Calculated properties

[CHGNet 0.3.0 (machine-learned potential)] Cs2PbSnBr6 [#123], uniaxial strain ∥ [100]: +1.2%: cell volume per atom = 42.9 Å³/atom